Calculated properties

* amorphous SiO2 film surface with an areal OH density of 4.1/nm², reaction [C2H3O2]* + HfCp(NMe2)3 → NMe2* + [C2H3O2]Hf(C5H5)(NMe2)2 (HfCp(NMe2)3 = (cyclopentadienyl)tris(dimethylamido)hafnium) at a full inhibitor layer of acetic acid (bound by AcOH + OH* → C2H3O2* + H2O; 3.4 per nm²), 1.45 nm² cell, gas at 10 Pa: transition-state theory on ωB97M-V//r2SCAN+rVV10 (remark: not checked against measurements; an unconfirmed saddle; one patch of a glass that a learned potential made; the separated products may be too high; the slab has a lower form; with estimated vibrations) log10 of the net rate per site in s⁻¹, ignoring competing reactions (150 °C) -5.7, log10 of the net rate per site in s⁻¹, ignoring competing reactions (250 °C) -5.6, log10 of the net rate per site in s⁻¹, ignoring competing reactions (350 °C) -5.5